Calculations on Cu2CdTiTe4 (P-42m) (temperature: 600, bands: hse06, carriers: holes, doping: 19) with AMSET without the carriers' screening of phonons (r2SCAN's bands fitted to HSE06's, with spin-orbit coupling) yield a mobility of holes at 600 K by AMSET of 28 cm²/(V s), a mobility of holes at 600 K by AMSET along the second-best axis of 41 cm²/(V s), a share of polar phonons in the pure crystal's scattering of holes at 600 K of 92 %, a rate at which polar phonons scatter holes in the pure crystal at 600 K of 114.4 per ps, a mobility with 10¹⁹ holes per cm³ at 600 K by AMSET of 25 cm²/(V s) and a conductivity with 10¹⁹ holes per cm³ at 600 K by AMSET of 39 S/cm.
Calculations on In3GeO6 (Ia-3) with r2SCAN meta-GGA yield a net magnetic moment of 0.00 μB per atom.
With HSE06 hybrid DFT, we obtain for Zn5BeSe4Br4 (Cmm2) a net magnetic moment of 0.00 μB per atom.
With r2SCAN+D4, we obtain for SiB2C4SOClF27 (110) (P1) a surface energy of 0.06 J/m².
Calculations on monoclinic LiVO3 (C2/c) with r2SCAN, of the electrons alone, at long wavelengths yield a birefringence of 0.192 and a refractive index of 1.913.
With r2SCAN meta-GGA, we obtain for Cu2SCl (Pmn21) a contrast of the reflectance between polarisations at 555 nm of 2 points.
With r2SCAN meta-GGA, we obtain for Ba2TaO4 (I4/mmm) a net magnetic moment of 0.00 μB per atom.
With r2SCAN+U, we obtain for manganese(II) metasilicate (MnSiO3) (P21/c) a net magnetic moment of 0.00 μB per atom.
Calculations on Ba7Ru2O12 (P21212) (temperature: 300) with r2SCAN meta-GGA yield a share of the heat-carrying phonons' scattering that is by four-phonon collisions at 300 K by the Boltzmann equation in r2SCAN of 4.7 % and a free path beyond which half of the heat is carried at 300 K by the Boltzmann equation in r2SCAN of 27.2 nm.
Calculations on Cs2Hf7O15 (C2/m) with r2SCAN meta-GGA yield a bulk modulus of 110 GPa.
Calculations on LaSbSiO6 (P21/c) with HSE06 hybrid DFT yield a formation energy of -2.54 eV per atom.
With derived from Eliashberg theory (on r2SCAN's linear response, with PBEsol's spin-orbit correction), we obtain for Sc3Ru4Sn (Im-3m) (spin-orbit: if heavy) a depairing current density without defects of 0.00 MA/cm².
With r2SCAN+rVV10, we obtain for Zr3SeS5 (Pnma) a net magnetic moment of 0.00 μB per atom.
Calculations on Pt2HfO6 (P-31m) with r2SCAN meta-GGA yield a formation energy of -1.61 eV per atom.
Calculations on NaAsP2S6 (P1) with r2SCANh yield a calculated band gap of 2.63 eV.
Calculations on In7SnO12 (R-3) with DFT (PBEsol) yield a resistivity at 300 K of a square wire 8 nm wide of 71.7 μΩ cm.
Calculations on NiGeO3 (R-3) with Boltzmann equation in the hybrid HSE06 (remark: without scattering by spins) yield a ratio of the best direction's lattice thermal conductivity to the worst's at 300 K by the Boltzmann equation in HSE06 of 1.13, a lattice thermal conductivity in its worst direction at 300 K by the Boltzmann equation in HSE06 of 15.58 W/(m K) and a mean lattice thermal conductivity at 300 K by the Boltzmann equation in HSE06 of 16.94 W/(m K).
Calculations on NaYF4 (I41/amd) (temperature: 300) with Boltzmann equation in PET-MAD, on a structure that the potential relaxed and DFT didn't yield a mean lattice thermal conductivity at 300 K by the Boltzmann equation in a learned potential of 3.24 W/(m K), a lattice thermal conductivity in its best direction at 300 K by the Boltzmann equation in a learned potential of 3.26 W/(m K), a lattice thermal conductivity in its worst direction at 300 K by the Boltzmann equation in a learned potential of 3.19 W/(m K), a ratio of the best direction's lattice thermal conductivity to the worst's at 300 K by the Boltzmann equation in a learned potential of 1.02, a mean lattice thermal conductivity with one isotope of each element at 300 K by the Boltzmann equation in a learned potential of 3.24 W/(m K) and a mean width of the phonons, as a share of their frequency, at 300 K by the Boltzmann equation in a learned potential of 4.98 %.
Calculations on MgHf3N (Pm-3m) with r2SCAN meta-GGA yield a density of 10.79 g/cm³, an energy above competing phases of 140 meV/atom, a cohesive energy of 5.82 eV/atom and a states at Fermi level of 0.55 per eV per atom.
With PBE0, we obtain for AcZrNbO6 (P-31c) a calculated least direct gap of 6.26 eV, a calculated band gap with spin-orbit coupling of 6.12 eV, a density of 6.25 g/cm³ and an energy above competing phases of 39 meV/atom.
Calculations on RbNbS2 (P63/mmc) with r2SCAN+rVV10 yield an electron mass in the lightest direction of 0.52 mₑ, an electron mass in the heaviest direction of 1.54 mₑ, an electrons' distance to the next band at their edge of 0.02 eV, an electrons' least distance to the next band, among the states near their edge of 0.00 eV, a distance from the electrons' edge to the other spin's of 0.00 eV and a hole mass in the lightest direction of 0.36 mₑ.
Calculations on the (0001) surface of Ca2Rh3In (R-3m) with r2SCAN meta-GGA yield a surface energy of 1.21 J/m².
With HSE06 hybrid DFT, we obtain for KMgAl2P3 (P63mc) a calculated least direct gap of 2.35 eV, a density of 2.21 g/cm³ and an energy above competing phases of 109 meV/atom.
Calculations on Nb2V4O9 (Pbcn) with r2SCAN+DMFT at 600 K with no U on the anions, paramagnetic, at long wavelengths yield a long-wave refractive index by DMFT of 2.37.